Computed values

Within DFT (r2SCAN), an In atom (bonded to 5 O; to 6 O without the defect; 3.23 Å from the defect) at interstitial H (charge +1; as a hydroxyl; nearest metals In at 2.6 Å, In at 2.7 Å, In at 2.8 Å, Zn at 3.0 Å and In at 3.1 Å) in amorphous InZnO_x (In/Zn = 1/1) (remark: such values missed their lab check, which had only other elements; a learned potential made the glass) is found to have an indium-115 quadrupolar coupling C_Q of -367 MHz and a quadrupolar asymmetry of 0.70.
Within HSE06 on r²SCAN geometries, an In atom (bonded to 5 O; to 4 O without the defect; 3.32 Å from the defect) at interstitial H (charge -1; as a hydroxyl; nearest metals Ga at 2.3 Å, In at 2.6 Å, In at 2.8 Å, Ga at 3.0 Å and In at 3.3 Å) in amorphous In-Ga oxide (In:Ga = 3:1) (remark: such values missed their lab check, which had only other elements; a learned potential made the glass; the structure isn't a minimum in HSE06; it may ionize in a larger cell; metals trap two of the electrons, and in HSE06 such forms are almost never as stable as charge +1; includes a lasting rearrangement of the glass) is found to have an indium-115 quadrupolar coupling C_Q of -139 MHz.
An In atom (bonded to 6 O; 3.44 Å from the defect) at interstitial H (charge -1; as H on metal; nearest metals In at 1.9 Å, In at 2.0 Å, Zn at 2.7 Å, In at 3.2 Å and In at 3.4 Å) in amorphous InZnO_x (In/Zn = 5/1) was studied in DFT (r2SCAN) (remark: such values missed their lab check, which had only other elements; a learned potential made the glass; usually not the lowest form at this charge), where its indium-115 quadrupolar coupling C_Q equals 165 MHz and its quadrupolar asymmetry equals 0.86.
An In atom (bonded to 6 O; 2.71 Å from the defect) at interstitial H (charge +1; as a hydroxyl; nearest metals In at 2.7 Å, In at 2.8 Å, Zn at 2.8 Å, In at 2.9 Å and In at 3.1 Å) in amorphous InZnO_x (In/Zn = 2/1) was studied in DFT (r2SCAN) (remark: such values missed their lab check, which had only other elements; a learned potential made the glass), where its indium-115 quadrupolar coupling C_Q equals -256 MHz and its quadrupolar asymmetry equals 0.44.
Within HSE06 on r²SCAN geometries, an In atom (bonded to 5 O and 1 H; to 6 O without the defect; 2.17 Å from the defect) at an O vacancy holding one H (charge +1; as H on metal; the missing O was bonded to 1 In, 1 Ga and 1 Zn; nearest metals Ga at 1.9 Å, Zn at 1.9 Å, In at 2.2 Å, Ga at 3.5 Å and Ga at 3.5 Å) in amorphous InGaZnO4 (cooled at 3 K/ps) (remark: such values missed their lab check, which had only other elements; a learned potential made the glass) is found to have an indium-115 quadrupolar coupling C_Q of 181 MHz.
An In atom (bonded to 4 O and 1 H; to 5 O without the defect; 1.84 Å from the defect) at an O vacancy with one H 2.6 Å away (charge -1; as H on metal; the missing O was bonded to 2 In and 1 Zn; the metals nearest to the vacant site are Zn at 1.7 Å, In at 1.7 Å, In at 1.9 Å, In at 3.2 Å and Zn at 3.7 Å) in amorphous InZnO_x (In/Zn = 1/2) was studied in DFT (r2SCAN) (remark: such values missed their lab check, which had only other elements; a learned potential made the glass; metals trap two of the electrons, and in HSE06 such forms are almost never as stable as charge +1), where its indium-115 quadrupolar coupling C_Q equals -188 MHz and its quadrupolar asymmetry equals 0.55.
Within DFT (r2SCAN), an In atom (neighbours O at 2.03, 2.15, 2.24, 2.35 and 2.53 Å; H at 1.88 Å; nearest metal Zn at 3.10 Å; 1.86 Å from the defect) at an O vacancy holding one H (charge +1; as H on metal; the missing O was bonded to 2 In and 1 Ga; nearest metals In at 1.9 Å, In at 2.1 Å, Ga at 2.8 Å, Zn at 3.3 Å and Ga at 3.4 Å) in amorphous indium gallium zinc oxide with an atomic ratio of In:Ga:Zn = 1:3:2 (remark: such values missed their lab check, which had only other elements; a learned potential made the glass) is found to have an indium-115 quadrupolar coupling C_Q of -268 MHz and a quadrupolar asymmetry of 0.42.
An In atom (bonded to 6 O; 2.92 Å from the defect) at an O vacancy (charge +2; the missing O was bonded to 4 In; nearest metals In at 2.3 Å, In at 2.5 Å, In at 2.6 Å, In at 2.9 Å and In at 3.2 Å) in amorphous indium gallium zinc oxide with an atomic ratio of In:Ga:Zn = 3:2:1 was studied in DFT (r2SCAN) (remark: such values missed their lab check, which had only other elements; a learned potential made the glass), where its indium-115 quadrupolar coupling C_Q equals 199 MHz and its quadrupolar asymmetry equals 0.33.